We ran r2SCAN meta-GGA on Nb4C3Si MAX phase and found that its formation enthalpy is -0.7 eV per atom.